Q: What does r²SCAN give for hafnium bismuth antimonide (Hf4Bi7Sb) in I-42m, #121 (remark: doubtful)?
A: The electronic DOS in a window of about ±0.4 eV centered on the Fermi energy is 0.337 states/eV per atom.